DFT results

We ran RPA@r2SCAN on NiNbAl2 (P4/mmm, #123) and found that its formation energy is -0.4 eV per atom.

We ran PET-MAD-S 1.6 (machine-learned potential) on RbK2P (Fm-3m, #225) and found that its formation energy is -0.3 eV per atom.

We ran HISS on Zr3Pt4As4 (I-42m, #121) (in the unit cell of Zr3Pt4Sb4) and found that its calculated band gap is 0.9 eV.

When lead titanate (PbTiO3) (Imma, #74) (in the unit cell of PbHfO3) is calculated with DD-r2SCANH, the calculated smallest direct gap is 3.225 eV.

We ran DFT-PBEsol on LiLa2O3H (Immm, #71) and found that its calculated band gap is 1.8 eV.

We ran DFT-PBEsol on In2BP3 (I-4m2, #119) (under uniaxial strain of +3% in the [001] direction) and found that its calculated smallest direct gap is 0.285 eV.

We ran GAM on tantalum pentoxide (Ta2O5) (Pmmn, #59) (+3% [010] uniaxial strain, lateral dimensions fixed) and found that its energy relative to the unstrained cell is 10.13 meV/atom and its uniaxial stress, positive in tension is 7.741 GPa.

When MgZn5Te6 (P3m1) (-0.8% biaxial strain in the (10-10) plane) is calculated with TPSSh, the calculated band gap is 2.1 eV.